Task: estimate the PET-OMat-S (machine-learned potential) result for La2MnO6Si (space group #123).
Answer: V/N 12 Å^3/atom

Task: estimate the DFT-PBE result for HfMg2O6Ti (space group #225).
Answer: calculated lowest direct bandgap 1.236 eV